[r²SCAN] In4Mg5Zn [P4/mmm, no. 123]: unscreened plasma frequency = 8.61 eV, vF,rms = 13.1 ×10⁵ m/s, ρλ = 9.20 ×10⁻¹⁶ Ω m², ħω_p,min = 7.88 eV, maximum Drude plasma frequency = 8.95 eV, figure of merit ρλ along the optimal transport axis = 8.70 ×10⁻¹⁶ Ω m²
[r²SCAN] Y2Co5B4 [Fmmm]: hyperbolic window width = 0.00 eV, average interband ε₂ between 800 and 2500 nm = 35
[r²SCAN] AuMnPd3 [C2/c, no. 15]: average volume per atom = 15 Å³ per atom
[r2SCAN+rVV10] C12H16Br4CuN2 [P-1]: C 2p orbital occupancy per atom = 2.8, carbon 2p band centre (filled states only, valence band top at zero) = -5.37 eV, Br 4p orbital occupancy per atom = 5.6, bromine 4p band centre (filled states only, valence band top at zero) = -1.33 eV
[r²SCAN] Cl2NdO2Sm [P4mm, no. 99]: average volume per atom = 18 Å³ per atom
[r²SCAN] Cu2Hf2Ni3 [C2/m, no. 12]: ΔEf = -0.3 eV/atom
[r²SCAN] IrLa4Pt [C2/c, no. 15], iridium-193 Mössbauer spectra: isomeric shift of iridium referred to Ir metal = 3.37 mm/s
[r²SCAN] CHfNZr [R3m, no. 160]: hyperbolic window width = 0.00 eV, average interband ε₂ between 800 and 2500 nm = 2.5
[r²SCAN] BaLu2S4 [Pnma, no. 62]: average partial charge on barium by Bader partitioning = 1.48 e, average partial charge on lutetium by Bader partitioning = 2.01 e, average partial charge on sulfur by Bader partitioning = -1.37 e
[r²SCAN] Y3RuGa3Si2 [P-62m]: unscreened plasma frequency = 2.44 eV, vF,rms = 3.56 ×10⁵ m/s, ρλ = 31.3 ×10⁻¹⁶ Ω m², ħω_p,min = 2.26 eV, maximum Drude plasma frequency = 2.77 eV, figure of merit ρλ along the optimal transport axis = 25.9 ×10⁻¹⁶ Ω m²
[r2SCAN+rVV10 shifted to the HSE06 gap] As4AtNaO6 [P6/mmm, no. 191]: photon energy hν at the 1 per micron onset of direct absorption = 3.77 eV, calculated optical absorption onset relative to Eg = 0.48 eV, photon energy hν at the 10 per micron onset of direct absorption = 3.80 eV, linear absorption coefficient (direct transitions, 589 nm) = 0.00 per μm, limiting efficiency of a 0.5-micrometre-thick solar cell based on the direct absorption spectrum = 0.3 %
[r²SCAN] CaPdGa5 [P4/mmm]: spectral reflectance R(λ) at 450 nm = 65 %, spectral reflectance R(λ) at 550 nm = 73 %, spectral reflectance R(λ) at 633 nm = 70 %, spectral reflectance R(λ) at 650 nm = 69 %
[r²SCAN] Ga2Mg7Pd2 [C2/m, no. 12]: imaginary part of the dielectric constant due to interband transitions at 3 eV = 8.7, imaginary part of the dielectric constant due to interband transitions at 5 eV = 3.3
[r²SCAN] ErIr3B2 [P6/mmm]: PDOS(EF) of erbium 5d orbitals per eV per atom of Er = 0.19, PDOS(EF) of iridium 5d orbitals per eV per atom of Ir = 0.36, PDOS(EF) of boron 2p orbitals per eV per atom of B = 0.14
[r²SCAN] Y3Rh8Zn [R3m]: Vzz(Zn) = -1.30 ×10²¹ V/m², asymmetry parameter of the electric field gradient at Zn = 0.00, unsigned quadrupole coupling constant (QCC) of Zn = 3.82 MHz, Zn NQR frequency ν_NQR (highest line) = 1.15 MHz
[r²SCAN] Co2Sb2ScV [Pmn2_1, no. 31]: V–Co nearest-neighbor distance = 2.26 Å, Co–Sb nearest-neighbor distance = 2.45 Å, Sc–Co nearest-neighbor distance = 2.60 Å